{"formula": "PdAu2Zn4", "sg": "Cmmm", "xc": "r²SCAN", "Fermi-level DOS projected onto Pd 4d orbitals (per eV per Pd atom)": 0.14, "Fermi-level DOS projected onto Au 5d orbitals (per eV per Au atom)": 0.076, "Fermi-level DOS projected onto Zn 3d orbitals (per eV per Zn atom)": 0.006}
{"formula": "CaLa3Zn3", "sg": "Cmmm", "xc": "r²SCAN", "real permittivity ε′ at 633 nm": -10, "imaginary part of the dielectric function at 633 nm": 21}
{"formula": "Li5VCl8", "sg": "Cmmm", "xc": "r²SCAN+U shifted to the HSE06 gap", "static index of refraction (electronic only)": 1.75, "electronic contribution to the dielectric constant": 3.06, "real part of the complex refractive index at 589 nm": 1.78, "long-wavelength birefringence": 0.058, "birefringence Δn at 589 nm": 0.072, "V-number": 32}
{"formula": "Hf2Zn3Ga3", "sg": "Pmmm", "xc": "r²SCAN", "volume-normalized absorption cross section of a small nanosphere in water (400–700 nm) [μm²/μm³]": 9.2, "volume-normalized absorption cross section of a small nanosphere in water (700–1350 nm) [μm²/μm³]": 6.8}
{"formula": "RuRh3Ga4", "sg": "P4/mmm", "xc": "r²SCAN", "imaginary part of the interband dielectric function at 0.5 eV": 16, "imaginary part of the interband dielectric function at 0.75 eV": 20, "imaginary part of the interband dielectric function at 1 eV": 20, "imaginary part of the interband dielectric function at 1.25 eV": 19, "imaginary part of the interband dielectric function at 1.5 eV": 17, "imaginary part of the interband dielectric function at 2 eV": 16}
{"formula": "Si7C", "sg": "P-43m", "xc": "HSE06 + spin-orbit coupling", "electron density-of-states effective mass [m₀]": 0.22, "conduction-band effective DOS at 300 K [per cm³]": 2.6e+18, "hole effective mass [m₀]": 0.38, "mh* (DOS) [m₀]": 0.69, "VB effective density of states at 300 K [per cm³]": 1.4e+19}
{"formula": "PbS", "sg": "I4/mmm", "xc": "r²SCAN+rVV10", "Vzz(Pb) [×10²¹ V/m²]": -27.6, "Pb quadrupolar asymmetry parameter ηQ": 0.00, "Vzz(S) [×10²¹ V/m²]": 0.49, "S quadrupolar asymmetry parameter ηQ": 0.00, "unsigned quadrupole coupling constant (QCC) of S [MHz]": 0.830, "maximum sulfur nuclear quadrupole resonance (NQR) frequency [MHz]": 0.415}
{"formula": "KBa2NpO5", "sg": "Immm", "xc": "r²SCAN shifted to the HSE06 gap", "threshold energy for direct absorption of 1 per micrometer [eV]": 3.57, "theoretical absorption threshold measured from the band-gap energy [eV]": 0.58, "threshold energy for direct absorption of 10 per micrometer [eV]": 5.36, "optical absorption coefficient for vertical transitions at a wavelength of 589 nm [per μm]": 0.00, "ideal solar conversion efficiency of a 0.5 micron thick PV cell without phonon-assisted absorption [%]": 1.1}